DFT results

Within HSE06 on r2SCAN geometries, an O atom (bonded to 4 Zn at 1.95 to 2.01 Å) in amorphous gallium zinc oxide with an atomic Ga:Zn ratio of 1:2 (defect-free quenched configuration #6) (remark: such values missed their lab check; a learned potential made the glass) is found to have a ¹⁷O C_Q of 2.93 MHz.
Within harmonic transition-state theory on RPBE//rev-vdW-DF2, the reaction Ni(iPr-amd)* + H* → Ni* + HiPr-amd* on Al-terminated NiAl(100) (HiPr-amd: N,N'-diisopropylacetamidine, iPr-amd: N,N'-diisopropylacetamidinate) is found to have a log10 of the forward reaction rate per site in s⁻¹ at unit coverages and 200 °C of -0.1, a log10 of the forward reaction rate per site in s⁻¹ at unit coverages and 300 °C of 2.2, a log10 of the forward reaction rate per site in s⁻¹ at unit coverages and 400 °C of 3.9 and a log10 of the reverse rate constant in s⁻¹ at 300 °C, per site at unit coverages of 3.8.
SiF<sub>3</sub>CH<sub>3</sub> adsorbed on the Si-terminated Mo<sub>5</sub>Si<sub>3</sub>(110) surface was studied in r2SCAN+rVV10//rev-vdW-DF2 (remark: the same calculation in rev-vdW-DF2 missed its lab check on binding energies), where its harmonic Gibbs free energy of adsorption at 10 Pa and 200 °C equals 0.79 eV, its harmonic Gibbs free energy of adsorption at 10 Pa and 300 °C equals 1.01 eV and its harmonic Gibbs free energy of adsorption at 10 Pa and 400 °C equals 1.23 eV.
Within LAK on r2SCAN geometries, I-substituted InGaZnO<sub>4</sub> (R3m, 2.78% of the O sublattice, 1.4×10²¹ cm⁻³) (Ga and Zn each in their own layers, supercell of neutral dopants, dopant site with 1 Ga and 3 Zn nearest neighbors, lattice constants from undoped r2SCAN, SOC not included) (remark: not checked against measurements) is found to have a Fermi level referenced to the CBM in the charged, jellium-compensated undoped cell with as many conduction electrons of 1.312 eV.
The (Ca<sub>Ga</sub> + H<sub>i</sub>) complex in monoclinic Ga<sub>2</sub>O<sub>3</sub> (Ga site with O coordination number 6 and average bond distance 2.00 Å, supercell moment 1 μB for charge +1, 0 μB for charge 0) was studied in r²SCAN (remark: one charge would lose its carrier to a band; from an extrapolated curve; such values missed their lab check), where its structural relaxation energy of the q = +1 state from the atomic positions of the q = 0 state equals 0.36 eV and its S (q = +1, from the q = 0 geometry) equals 6.2.
A top Al atom (originally bonded to 5 F) carrying 1 CO on amorphous-state AlF<sub>3</sub> (1.39 nm² surface cell) was studied in r2SCAN+rVV10 (remark: a state may be metastable; one site of one small amorphous model), where its atomic charge of Al from Bader analysis equals 2.63 e, its total ligand charge from Bader analysis equals 0.01 e, its Al atom outward displacement equals 0.11 angstrom, its minimum bond length of the Al atom to the surface equals 1.78 angstrom and its number of remaining Al–surface bonds equals 3.
Within r2SCAN+rVV10, a surface O atom (bonded to H and 2 Hf, and to Ti of the adsorbate; 1.0 Å below the adsorbate-free surface's top heavy atom) beside the adsorbed product of the step O-H* + Ti(OiPr)4 → O-Ti(OiPr)3* + iPrOH on hydroxylated m-HfO<sub>2</sub>(-111) with 2.3 terminal OH, 2.3 bridging OH and 2.3 H<sub>2</sub>O per nm² (surface coverage 0.76 nm⁻²) (remark: the product may have lower forms) is found to have a bonded O–H distance of 0.97 angstrom, a shortest O–Hf bond length of 2.17 angstrom, a longest O-Hf bond distance of 2.25 angstrom and a surface–adsorbate O–Ti bond length of 2.38 angstrom.
a 5-atom Mn nanocluster on a single-layer 1T-HfS<sub>2</sub> nanosheet (prior to any reaction with the substrate) was studied in r2SCAN+rVV10 (remark: this method missed its lab check; the flat form isn't level), where its energy of the non-flat (heaped or upright) geometry referenced to the flat-lying geometry equals -0.28 eV.
Within PBEsol ΔSCF on r2SCAN+rVV10 geometries, a surface Ti atom (bonded to 5 O, and to O of the adsorbate; 0.7 Å below the adsorbate-free surface's top heavy atom) beside intact adsorbed EtOH on clean anatase TiO<sub>2</sub>(101) (surface coverage 0.86 nm⁻²) (remark: less sure for a transition metal in a compound) is found to have a Ti 2p3/2 chemical shift referenced to the substrate's own Ti 2p3/2 line of 0.04 eV.
La<sub>Al</sub> in ordered In<sub>0.25</sub>Al<sub>0.75</sub>P [P-43m] (ordered phase of the alloy) was studied in DD-RSH-CAM, where its most positive stable charge state equals 1 e and its lowest value of q among the stable charge states equals 0.00 e.
Within PBEsol ΔSCF on r2SCAN+rVV10 geometries, a C atom (in C4O4W; bonded to O and W; one of 4 alike) of the adsorbed product of the step W(CO)5* → W(CO)4* + CO* (earlier: W(CO)6 dissociates at its bond to CO) on bare Pt(111) (coverage 0.94 per nm²) (remark: its lab check passed, but had no case like this; the program warned about the relaxation's electronic state; the product may have lower forms) is found to have a C 1s core-level binding energy relative to E<sub>F</sub> (calibrated against one experimental peak) of 285.38 eV.
As-site Ga at the Ga core of the perfect 60° dislocation with a full lattice Burgers vector in AsGa [F-43m] (Burgers vector 1/2⟨110⟩, line along ⟨110⟩, glide plane (111), core structure: glide set, with a 5/7 ring and a single period, one defect per 16.0 Å of line) was studied in HSE06 on r2SCAN geometries (remark: the same calculation in r2SCAN missed its lab check in Si), where its dislocation binding energy of the defect with charge 0, positive if attractive equals 1.35 eV.
Within r2SCAN+rVV10, Rh(111) + 1.3 O/nm² (adsorbed on the bare surface) (0.75 nm² surface cell) (remark: its electronic state is in doubt; r2SCAN+rVV10's magnetism here may be an artefact) is found to have a broken backbonds per supercell of 0.
Within DD-PBE0 on HSE06 geometries, the (Al<sub>Hf</sub> + Sc<sub>Hf</sub>) complex in ordered Hf<sub>0.5</sub>Zr<sub>0.5</sub>O<sub>2</sub> [Pc] (polar orthorhombic phase, Hf and Zr in alternate (001) planes, charge -1, spin 1/2, about C1 symmetry, nucleus: O with 1 Al at 1.99 Å, 1 Hf at 2.05 Å and 1 Zr at 2.19 Å, 2.33 Å from the atom with the most spin) (remark: this charge is never the stable one) is found to have an isotropic hyperfine parameter a for ¹⁷O of -41.5 MHz, a ¹⁷O dipolar hyperfine coupling T (A∥ = a<sub>iso</sub> + 2T) of -32.9 MHz, a ¹⁷O nuclear quadrupole coupling e²Qq/h of -2.27 MHz and an atomic spin population (Voronoi partitioning) of 0.197 electrons.
An O atom (bonded to 2 In, 1 Ga and 1 Zn; to 2 In and 1 Ga without the defect; 2.66 Å from the defect) at interstitial H (charge -1; as H on metal; nearest metals In at 1.8 Å, In at 3.0 Å, Ga at 3.1 Å, Ga at 3.2 Å and Ga at 3.2 Å) in amorphous In-Ga-Zn-O (In:Ga:Zn = 1:4:1) was studied in HSE06 on r2SCAN geometries (remark: such values missed their lab check; a learned potential made the glass; usually not the lowest form at this charge; includes a lasting rearrangement of the glass), where its ¹⁷O C_Q equals -2.51 MHz.
Within harmonic transition-state theory on r2SCAN+rVV10//rev-vdW-DF2, the reaction Hf(NH)Br<sub>2</sub>* + H* → Hf(NH)Br* + HBr* on the Hf/N-terminated HfN(100) surface (remark: the same calculation in rev-vdW-DF2 missed its lab check on barriers; freeing the products takes more than this barrier; the path's real top is probably higher; only an estimate, as no saddle converged; a reactant or product has no intact minimum) is found to have a log10 of the forward reaction rate per site in s⁻¹ at unit coverages and 200 °C of -17.7, a log10 of the forward reaction rate per site in s⁻¹ at unit coverages and 300 °C of -12.2 and a log10 of the forward reaction rate per site in s⁻¹ at unit coverages and 400 °C of -8.3.
B–F bond cleavage in adsorbed BF on Ir(100), leaving B* and F* was studied in harmonic transition-state theory on rev-vdW-DF2 (remark: this method missed its lab check on barriers), where its log₁₀ of the forward rate constant k<sub>f</sub> (s⁻¹) at 200 °C equals -7.8, its log₁₀ of the forward rate constant k<sub>f</sub> (s⁻¹) at 300 °C equals -4.2, its log₁₀ of the forward rate constant k<sub>f</sub> (s⁻¹) at 400 °C equals -1.7 and its log10 of the reverse rate constant in s⁻¹ at 300 °C, per site at unit coverages equals 6.6.
H<sub>i</sub> in cuprite Cu<sub>2</sub>O (total magnetic moment 0 μB for q = +1 and 1 μB for q = 0, metastable configuration at q = +1) was studied in DD-r2SCAN + one-dimensional multiphonon theory with HSE06 coupling (remark: other routes probably dominate; depends on where the coupling is taken; such values missed their lab check badly, and real capture can be far faster), where its hole-capture cross section of the 0 charge state at 300 K, direct multiphonon process equals 1.3e-19 cm².
Within rev-vdW-DF2, the reaction Co(CO)3(NO)(g) + 3/2 O2(g) → Co(s) + 3 CO2(g) + NO(g) (remark: this method missed its lab check, putting depositions too far uphill) is found to have a reaction energy from total electronic energies of -5.72 eV, a Gibbs free energy of reaction at 200 °C and 1 bar partial pressure of each gas of -6.38 eV, a Gibbs free energy of reaction at 300 °C and 1 bar partial pressure of each gas of -6.52 eV and a Gibbs free energy of reaction at 400 °C and 1 bar partial pressure of each gas of -6.66 eV.
Within optB86b-vdW on r2SCAN geometries, migration of the antimony interstitial in CW<sub>2</sub> [P-31m] (remark: not checked against measurements; a lower, disordered structure isn't counted) is found to have an E<sub>m</sub> in the (001) plane of 0.93 eV, an upper limit on the migration energy for diffusion in all three dimensions of 3.08 eV and a highest saddle-point energy along the Sb diffusion path relative to bulk Sb of 9.02 eV.
Within r2SCAN on HSE06 geometries, Hf on In's site next to interstitial F in bixbyite In2O3 [Ia-3] (charge +1, spin 1/2, on the In site with 6 O at a mean 2.19 Å, about C1 symmetry, nucleus: In with 6 O at 2.11 to 2.34 Å, 2.34 Å from the atom with the most spin) (remark: a lower, rearranged state exists; the isotropic part lacks core polarization) is found to have an A<sub>iso</sub>(¹¹⁵In) of -40.2 MHz and an anisotropic ¹¹⁵In hyperfine interaction constant b (A∥ = a + 2b) of -1.31 MHz.
The (Ga<sub>Al</sub> + Li<sub>Al</sub>) complex in wurtzite AlN [P6<sub>3</sub>mc] (charge -1, spin 1/2, about Cs symmetry, nucleus: Li with 4 N at 1.95 to 2.36 Å, part of the defect, 2.36 Å from the atom with the most spin) was studied in HSE06, where its a<sub>iso</sub>(⁷Li) equals -7.21 MHz, its dipolar HFCC A<sub>dip</sub> of ⁷Li (A∥ = A<sub>iso</sub> + 2A_dip) equals 2.62 MHz, its C<sub>Q</sub>(⁷Li) equals -0.41 MHz, its EFG asymmetry parameter η equals 0.01, its atomic spin population (Voronoi partitioning) equals 0.018 electrons and its s contribution to the site's PAW-sphere spin magnetisation equals -0.001 electrons.
Within DD-PBE0 on HSE06 geometries, the (B<sub>C</sub> + Sc<sub>Si</sub>) complex in 4H-CSi (polytype: 4H, defect charge: -1, total spin: 1/2, C site: hexagonal, Si site: quasi-cubic, approx. defect point group: Cs) is found to have a total boron spin population of 0.54 electrons, a total carbon spin population of 0.18 electrons, a total scandium spin population of 0.20 electrons and a total silicon spin population of 0.09 electrons.
A vanadium atom occupying a germanium lattice site in tetragonal GeO<sub>2</sub> (spin-polarized, total moment 0 μB at charge state +1 and 1 μB at charge state 0) was studied in r²SCAN (remark: such values missed their lab check), where its PL FWHM (0 K, electron capture, initial charge +1) equals 0.56 eV.